DFT results

Task: estimate the MACE-MPA-0 (machine-learned potential) result for the (001) face of monoclinic LiScSi2O6 (space group C2/c) (t_film = 7.5 Å).
Answer: surface energy 1.36 J/m2

Q: What does PBEsol give for La2GaTe (space group R-3m) (remark: without LO-TO splitting)?
A: The highest optical phonon frequency at Γ is 159 1/cm.

Task: estimate the r²SCAN+SOC result for the (100) face of tetragonal SrCuGa2Al (space group I-4m2) (t_film = 10.5 Å).
Answer: DOS near E_F (about ±0.2 eV) 0.460 states/eV per atom

Q: What does r²SCAN give for a substitutional lithium impurity at the silicon site in tetragonal Nb3Si2 (space group P4/mbm) (12.5% Li substitution)?
A: The a-axis lattice constant is 6.752 Å, the c-axis length is 3.472 Å, the average distance from the impurity site to the 9 nearest atoms is 2.642 Å and the volume change per atom is -0.355 %.

Task: estimate the mBEEF result for a substitutional zinc impurity at the indium site (next to 5 Ca, 3 In, 3 Pt and 1 Sn) in monoclinic Ca2Pt2In3Sn (space group Cm) (16.7% Zn substitution).
Answer: DOS near E_F (about ±0.4 eV) 0.368 states/eV per atom

Task: estimate the r²SCAN result for Ga substituting for Zn in La2ZnN2 (space group I4/mmm) (1 in 5).
Answer: energy of substitution -0.56 eV

Task: estimate the DD-PBE0 result for a substitutional lithium impurity at the magnesium site (site 1 of 3) in monoclinic Mg3ZnO4 (space group Cm) (1 in every 12 substituted).
Answer: calculated max. energy gap near E_F 4.104 eV, calculated HOMO-LUMO gap 1.208 eV, total magnetic moment per cell 1 Bohr magnetons and maximum site-projected spin moment 0.343 Bohr magnetons

Q: What does MS-B86bl give for hexagonal Sc6RuTeSe (space group P-6)?
A: The DOS near E_F (about ±0.4 eV) is 0.941 states/eV per atom and the energy of mixing ΔE_mix (reference states: Sc6RuSe2 and Sc6RuTe2, both in space group P-62m) is 5.582 meV atom⁻¹.

Task: estimate the PBEsol result for orthorhombic Ti2NbSn (space group Cmcm).
Answer: Θ_D (elastic) 368.7 K

Q: What does SG4 give for the (10-11) face of trigonal Ca2SF2 (space group P-3m1) (t_film = 9.0 Å)?
A: The ionization potential is 2.17 eV.

Q: What does HSE06+D3(BJ) give for tetragonal YCu2Sb2S2O4 (space group I4/mmm)?
A: The DOS near E_F (about ±0.4 eV) is 0.196 states/eV per atom.

Q: What does HISS give for trigonal Ga3BN3P (space group P3m1)?
A: The calculated lowest direct bandgap is 1.974 eV.